First-principles data

According to GGA-PBEsol, the (10-10) face of MgZn2-type Ru2Zr (13.3 Å film) has a work function Φ of 3.93 eV. According to PET-OMat-S (machine-learned potential), tetragonal ordered LiFeP0.5As0.5 (P4mm) has a mean atomic volume of 14.0 Å³ per atom. At the GGA-PBEsol level, the point defect P(Si) in trigonal CGe2Si (P3m1) (1 in 9) shows a lattice parameter a of 3.547 Å, a c of 5.986 Å, a mean separation between the doped site and its nearest neighbour (NN) of 1.861 Å and a change in cell volume per atom of 0.022 %. At the r²SCAN level, the (110) face of half-Heusler FeSbTa (18.9 Å film) (remark: doubtful) shows a mean nearest-neighbour distance of 2.514 Å, a z_max − z_min of the slab's atomic positions of 17.11 Å and a shortest interatomic distance of 2.394 Å. At the GGA-PBE level, the (001) surface of monoclinic ZrO2 (P21/c) (10.6 Å film) shows an ionisation energy of 7.12 eV. At the GGA-PBE level, the (111) face of cubic Ti (Fm-3m) (9.5 Å film) shows a work function Φ of 4.51 eV. When Ti (P63/mmc) is measured, the work function is 4.1 eV (photoelectric). At the PET-OMat-S (machine-learned potential) level, the point defect Mg(Cd)^0 (site 2 of 5) in rhombohedral ordered Mg0.375Cd0.625Se0.25Te0.75 (R3m) (48-atom cell, from the pure elements) shows an E_f of -0.86 eV. According to HSE06@PBE, an ultrathin sheet of monoclinic AlSe (C2/m) (2 layers) has a computed smallest direct gap of 3.102 eV. According to PET-OMAD-S (machine-learned potential), tetragonal AgBiBr4CsI2K (I-4m2) has an E_f of -1.11 eV per atom. At the PET-OMat-S (machine-learned potential) level, trigonal AgAu3In (P3m1) shows a lowest zone-center optical phonon frequency (negative if imaginary) of 45.68 cm^-1. According to GGA-PBEsol, the (111) face of cubic As2Ni (Fm-3m) (6.7 Å film) has an E_surf of 0.69 J/m2. According to GGA-PBE, fluorite-type Al2Pt (Fm-3m) has a lattice parameter a of 5.945 Å. Measurements on it find a = 5.922 Å (cubic). According to PET-OMat-S (machine-learned potential), orthorhombic ordered PdSi0.5Ge0.5 (Pmc2_1) has an E_f of -0.47 eV per atom. According to GGA-PBEsol, the point defect Bi(In) in tetragonal InLa3N (P4/mmm) (under -1.2% of biaxial strain in the (001) plane, 16.7% Bi) has a lattice parameter a of 5.003 Å, a c of 5.093 Å, an average distance from the dopant site to its 12 nearest neighbors of 3.565 Å and a change in cell volume per atom of -0.039 %. At the WC level, hexagonal In3Sr (P6_3/mmc) (remark: doubtful) shows a density of electronic states g(E) within roughly 0.2 eV on either side of the Fermi level of 0.486 states/eV per atom. According to PET-OMat-S+D3(BJ) (machine-learned potential), monoclinic ordered SnSe0.75S1.25 (Cm) has a mean atomic volume of 23.9 Å³ per atom. At the r2SCAN+D3(BJ)-ATM level, a sheet of WVS4 (C2/m) (4 layers) shows a density of electronic states g(E) within roughly 0.2 eV on either side of the Fermi level of 0.433 states/eV per atom. According to LDA, Ga3Te4 (Fd-3m) has a Hill-averaged Poisson ratio of 0.398. According to GGA-PBEsol, Heusler AlRu2Ti (Fm-3m) has a lattice parameter a of 6.024 Å, a volumetric mass density of 8.416 g/cc, a mean nearest-neighbour distance of 2.608 Å and a shortest interatomic distance of 2.608 Å. According to r2SCAN+D3(BJ), the point defect Sb(Se) (site 1 of 2) in trigonal ordered GaTe0.25Se0.5S0.25 (P3m1) (1 in 8) has a lattice parameter a of 3.798 Å, a c of 16.32 Å, an average distance from the dopant site to its 3 nearest neighbors of 2.600 Å and a change in cell volume per atom of 0.892 %. According to PBE+D3(BJ), an ultrathin sheet of tetragonal MoOS (P4/nmm) (1 layer) has a computed band gap of 0.00 eV. According to GGA-PBEsol, the point defect H(i)^0 in monoclinic ordered Cs0.5K0.5Ag2Cl2I0.5Br0.5 (Pm) (24-atom cell, from the pure elements) has an E_f of 1.01 eV. At the PBE+D3 level, the (110) face of zinc-blende GaP (11.5 Å film) (remark: doubtful: it includes the strain energy of another functional's geometry) shows an E_surf of 0.96 J/m2. Experiment gives the (110) surface of GaP (F-43m) a surface energy of 1.9 J/m² (zinc-blende, (110) face). At the HSE06@PBE level, the (010) face of monoclinic ordered AlP0.5Sb0.5 (Cm) (10.4 Å film) shows a computed smallest direct gap of 1.492 eV.